Computed values

At the HSE06 hybrid DFT level, NpCu2Li2Se4 (C2/m, monoclinic) shows a theoretical least direct gap of 1.40 eV. According to HSE06 hybrid DFT, VK2Cl4 (I4/mmm, tetragonal) has a theoretical least direct gap of 4.05 eV.